Formula & Space group & Case & Functional & Remark & Result \\
\hline
Mg2TiAu3 & P4/mmm & (110) slab, 8.9 Å film & MS-PBEl & - & mean density of states in a window of roughly ±0.2 eV centred on EF 0.556 states/eV per atom; largest on-site spin moment 1.152 Bohr magnetons \\
Sb2CrS6 & C2/m & - & hybrid DFT (HSE06) & - & mean density of states in a window of roughly ±0.2 eV centred on EF 0.255 states/eV per atom; spin polarization near the Fermi level -26.46 %; largest on-site spin moment 2.901 Bohr magnetons \\
FePd3 & R-3m & (11-20) slab, 4.1 Å film & DFT (PBEsol) & - & mean density of states in a window of roughly ±0.2 eV centred on EF 0.991 states/eV per atom; spin polarization near the Fermi level -39.10 %; largest on-site spin moment 3.104 Bohr magnetons \\
LaAg3In2 & P63/mmc & (10-10) slab, 4.1 Å film & hybrid DFT (HSE06) & - & mean density of states in a window of roughly ±0.2 eV centred on EF 0.589 states/eV per atom \\
TiTaMoRh & F-43m & - & DFT (PBEsol) & - & mean density of states in a window of roughly ±0.2 eV centred on EF 0.484 states/eV per atom; ⟨vF⟩ 3.476 10⁵ m/s; G_VRH 104.8 GPa; Hill-averaged Young's modulus 273.1 GPa; stiffness matrix element C11 416.9 GPa; stiffness matrix element C12 138.9 GPa \\
NbVRu2 & P4/mmm & - & r2SCAN+rVV10 & - & mean density of states in a window of roughly ±0.2 eV centred on EF 0.815 states/eV per atom; ⟨vF⟩ 3.942 10⁵ m/s \\
MnGeSe4 & P2/m & - & hybrid DFT (HSE06) & - & mean density of states in a window of roughly ±0.2 eV centred on EF 0.147 states/eV per atom; spin polarization near the Fermi level 59.87 %; largest on-site spin moment 3.613 Bohr magnetons \\
YNi2SiP & I4mm & (100) surface, 3.9 Å film & DFT (r2SCAN) & - & mean density of states in a window of roughly ±0.2 eV centred on EF 0.475 states/eV per atom \\
In3Te & R-3m & - & DFT (LDA) & - & mean density of states in a window of roughly ±0.2 eV centred on EF 0.406 states/eV per atom; ⟨vF⟩ 9.569 10⁵ m/s \\
YCuSi & P63/mmc & (11-20) slab, 10.2 Å film & hybrid DFT (HSE06) & - & mean density of states in a window of roughly ±0.2 eV centred on EF 0.267 states/eV per atom \\
MgHf4Zr5 & P4/mmm & (110) slab, 8.9 Å film & hybrid DFT (HSE06) & - & mean density of states in a window of roughly ±0.2 eV centred on EF 0.885 states/eV per atom \\
Ag8In & I4/mmm & (100) surface, 4.3 Å film & vdW-DF2 & doubtful & mean density of states in a window of roughly ±0.2 eV centred on EF 0.244 states/eV per atom \\